Simulation summary

r²SCAN gives CaGe2As2 (R-3m) a magnetic moment of 0.0 μB/atom.
r2SCAN+rVV10 gives the (11-26) surface plane of As10S12O12 (R-3m) a surface energy of 0.1 J/m2.